| Compound | Symmetry | Method | Quadrupole coupling size (Cu) [MHz] | Highest NQR line (Cu) [MHz] | Field gradient Vzz (Bi) [×10²¹ V/m²] | Field gradient's asymmetry (Bi) | Quadrupole coupling size (Bi) [MHz] | Highest NQR line (Bi) [MHz] |
|---|---|---|---|---|---|---|---|---|
| SrCuBiAs | P4/nmm, no. 129 | r2SCAN+rVV10 | 1.05 | 0.524 | -78.0 | 0.00 | 796 | 133 |